First-principles data

At the rev-vdW-DF2 level, a supported Ru cluster (6 atoms) on clean TiO2(110) in the rutile structure (no reaction with the surface) (remark: the same calculation in r2SCAN+rVV10 missed its lab check; depends on the slab's thickness; the flat form isn't level) shows an energy of the heaped or upright form less the flat-lying form of -2.61 eV. At the B2GP-PLYP-D3(BJ)//ωB97X-D3(BJ) level, the dissociative attachment process e + RuF(CO)4 → F⁻ + Ru(CO)4 in the gas phase (remark: not checked against measurements) shows a 0 K thermochemical limit for the reaction of -0.15 eV. According to B3LYP-D4/C-PCM, the third transition state in the aqueous cleavage of the Si-Ge bond of SiF3-GeH3 (a cluster model of SiGe) by F⁻ (3 further explicit waters, etchant at 1 mol/L, associative path; at this point: Si-Ge breaks) has an interatomic distance r(Si-Ge) for the bond to the departing group of 3.713 Å and a magnitude of the imaginary frequency ν‡ of 42 cm-1. At the rev-vdW-DF2 level, the transition state for N diffusion into Mo(110) (most weakly bound N adatom at a coverage of 5.3 atoms/nm² (3 per cell), the rest remaining adsorbed, between its most stable surface site and its most stable subsurface site within 2.15 Å of the surface) shows a maximum host-atom displacement induced by all N atoms in the cell of 0.72 Å and a total host strain energy E_strain from all N atoms in the cell of 2.39 eV. According to r²SCAN, Ga solute at the CSL-matched Cu(111)‖Ru(0001) interface (substituting on the most compressed Cu site, one solute atom per 0.72 nm², matched at 13:12 surface cells, rotated by 16.1°, Ru strained by -2.7% and -2.7%) (remark: not checked against measurements; an idealized interface, with no sites tried inside the Ru) has an impurity segregation energy with respect to the substitutional position in bulk Cu (negative = attractive) of 0.03 eV. According to B3LYP-D4/C-PCM, the aqueous cleavage of the Zn-O bond of Zn(OH)(H2O)2-OZn(OH)(H2O)2 (a cluster model of an oxide of In, Ga, Zn or Sn, such as IGZO or ITO) by two HF (3 extra explicit H2O, [preassociated etchant] = 1 M, via initial coordination of the entering group to the metal) (remark: this method missed its lab check; the metal has fewer neighbors than in many solids, so may react far more easily than its film; the metal may hold too few waters; ωB97M-V's barriers on metals are below measured ones; forms with a further bridge, which can be much lower, were left out) has a Gibbs free energy increase at 25 °C between the two points that define the ωB97M-V barrier of 40.6 kJ/mol. According to HISS, an intact O2 molecule in the interstitial space of amorphous In–Ga–Zn oxide (In/Ga/Zn = 1/3/6) (site bordering a void, geometry at charge 0: spin-triplet O2, both O atoms without metal bonds) (remark: a learned potential made the glass; not checked against measurements, and a related check on crystals missed; one site in one model) has a U_eff of -0.36 eV. According to HSE06 on r2SCAN geometries, an O atom (bonded to 1 In and 3 Zn; 3.71 Å from the defect) at interstitial H (charge -1; as a hydroxyl; nearest metals Zn at 2.3 Å, Zn at 2.4 Å, Zn at 2.5 Å, In at 2.8 Å and Zn at 3.0 Å) in amorphous indium zinc oxide with an atomic In:Zn ratio of 1:2 (remark: such values missed their lab check; a learned potential made the glass; metals trap two of the electrons, and in HSE06 such forms are almost never as stable as charge +1) has an oxygen-17 quadrupolar coupling C_Q of 2.27 MHz. According to PBEsol on r2SCAN geometries, a single interstitial W atom in a-Ti38B25N37 (optimized from starting points in the largest free-volume pockets, avg. over sites) (remark: not checked against measurements; a learned potential made the glass; the glass settled further at some sites) has a formation energy in the W-rich limit (bulk W reference) of 0.30 eV. According to PBEsol (partly with r2SCAN force constants) + T-matrix and Boltzmann transport, Na incorporated on the Al sublattice (Na_Al) in wurtzite AlN (charge state -2, free-carrier scattering neglected, defect concentration 1 × 10²⁰ cm⁻³) (remark: the same calculation in r2SCAN missed its lab check on dopants that give free carriers) has an average phonon-defect scattering rate at 2 THz due to the mass difference only of 0.0029 ns⁻¹, an average phonon-defect scattering rate at 3 THz due to the mass difference only of 0.015 ns⁻¹, an average phonon-defect scattering rate at 4 THz due to the mass difference only of 0.050 ns⁻¹, an average phonon-defect scattering rate at 6 THz due to the mass difference only of 0.35 ns⁻¹, an average phonon-defect scattering rate at 8 THz due to the mass difference only of 2.0 ns⁻¹ and an average phonon-defect scattering rate at 12 THz due to the mass difference only of 4.0 ns⁻¹. According to r2SCAN on r2SCAN+rVV10 geometries, a surface Al atom (bonded to 6 Ni and 3 Al, and to F of the adsorbate; 0.2 Å above the adsorbate-free surface's top heavy atom; one of 4 alike) beside intact adsorbed MoF6 on pristine NiAl(110) (areal coverage of 1.08 per square nanometer) (remark: partly dissociated, with a bond stretched by over 18%) has a ground-state partial charge on Al from Bader analysis of 1.85 e, a Bader atomic charge q(Al) in the core-hole final state, hole charge counted of 0.48 e and an initial-state ΔBE(Al 2p3/2) range across like atoms (max − min) of 0.08 eV. According to harmonic transition-state theory on r2SCAN+rVV10//rev-vdW-DF2, the decomposition of surface-bound H2 to 2 surface-bound hydrogen atoms on the Pt(111) facet (remark: the same calculation in rev-vdW-DF2 missed its lab check on barriers; the path may rise further; probably too high; it probably has a faster way to split; only an estimate, as no saddle converged) has a log10 of the forward rate coefficient in s⁻¹ at 200 °C of 12.1, a log10 of the forward rate coefficient in s⁻¹ at 300 °C of 12.1, a log10 of the forward rate coefficient in s⁻¹ at 400 °C of 12.1, a log₁₀(k_−1/s⁻¹), reverse step, per site with θ = 1 for each reacting adsorbate, T = 300 °C of 4.6 and a log10 γ at 300 °C, γ = reaction probability per gas-surface collision of -0.1. According to optB88-vdW//rev-vdW-DF2, CO adsorbed on the Rh(111) surface precovered with 4.0 × 10^14 I atoms/cm² (surface cell area 1.01 nm²) (remark: the same calculation in rev-vdW-DF2 missed its lab check on clean surfaces) has an adsorption energy, with more negative values meaning stronger binding of -1.86 eV and a coverage-induced change in adsorption energy from the clean surface (positive if weaker) of 0.14 eV. According to rev-vdW-DF2, Ni(CH3N(CH3)CHCH(CH3)O)(dmap) adsorbed on Si-terminated NiSi2(111) (dmap: 1-dimethylamino-2-propoxide) has a net Bader charge of the adsorbate of -1.70 e, a ΔWF on adsorption, 1.54 nm² per adsorbate of -1.35 eV and a maximum harmonic vibrational wavenumber of the adsorbate of 3062 cm-1. According to HSE06//r2SCAN+rVV10, the reaction HCl(g) → HCl(surface, split or whole) on HCl-dosed m-ZrO2(-111), initially clean, at an uptake of 6.8 HCl nm⁻² (1.33 nm² surface cell) (remark: not checked against measurements; a rebuilt layer, which a real surface needn't reach) has an integral reaction energy at this coverage, averaged from zero coverage of -1.21 eV and a mean reaction energy between 5.3 nm⁻² and this coverage of -0.51 eV. At the rev-vdW-DF2 level, NO adsorbed on Ni-terminated δ-Ni2Si(100) (axes b < a < c) shows a ΔE_ZPE upon adsorption of 0.07 eV, a net Bader charge of the adsorbate of -0.23 e, a ΔWF on adsorption, 1.05 nm² per adsorbate of -0.09 eV and a maximum harmonic vibrational wavenumber of the adsorbate of 1815 cm-1.